Q: What does HSE06+D3 give for an atomically thin sheet of Sb1 Se2 [C2/m, No. 12] (layer number N = 1)?
A: The theoretical band gap is 1.69 eV.

Q: What does HSE06 give for the (100) surface of Mo1 Ru6 [C2/m, No. 12] (8.4 Å thick)?
A: The theoretical band gap is 0.00 eV.

Q: What does M06-SX give for Al10 In1 Zn1 [C2/m, No. 12]?
A: The theoretical band gap is 0.00 eV.

Task: estimate the HISS result for the (101) surface of Au1 Ga1 Se2 [I$\bar{4}$2m, No. 121] (15.4 Å thick).
Answer: theoretical band gap 2.65 eV

Task: estimate the GAM result for the (0001) surface of Mn1 Pt3 [P6$_3$/mmc, No. 194] (11.2 Å thick).
Answer: theoretical band gap 0.00 eV

Task: estimate the HSE06 result for the (100) surface of Ag2 Ca1 Ge2 [I4/mmm, No. 139] (8.6 Å thick).
Answer: theoretical band gap 0.00 eV

Task: estimate the HSE06 result for the (010) surface of Sb5 Sc6 Se1 [C2/m, No. 12] (18.3 Å thick).
Answer: theoretical band gap 0.00 eV

Task: estimate the PBEsol result for the (110) surface of RbAuC2 [P4/mmm] (12.6 Å film).
Answer: theoretical band gap 1.88 eV

Task: estimate the HISS result for the (110) surface of Y3CuO6 [P-1] (5.8 Å film).
Answer: theoretical band gap 3.15 eV

Task: estimate the HISS+SOC result for the (11-20) surface of CaZnSbH [R-3m] (8.6 Å film).
Answer: theoretical band gap 1.97 eV

Q: What does HSE06 give for Mg4 S3 Se2 Zn1 [Cm, No. 8]?
A: The theoretical band gap is 3.59 eV.

Q: What does HSE06 give for an atomically thin sheet of Au1 S2 Sb2 [P2$_1$/m, No. 11] (layer number N = 1)?
A: The theoretical band gap is 0.00 eV.

Task: estimate the PBEsol result for the (10-10) surface of La3RuIn [P63/mmc] (19.5 Å film).
Answer: theoretical band gap 0.00 eV

Task: estimate the HSEsol result for the (11$\bar{2}$0) surface of Au1 Co1 S2 [P6$_3$/mmc, No. 194] (5.0 Å thick).
Answer: theoretical band gap 0.57 eV

Q: What does mBEEF give for the (110) surface of L10 TaIr (8.1 Å thick)?
A: The theoretical band gap is 0.00 eV.

Q: What does HSE06 give for the (11-20) surface of SrHOI [P63mc] (6.3 Å film)?
A: The theoretical band gap is 4.77 eV.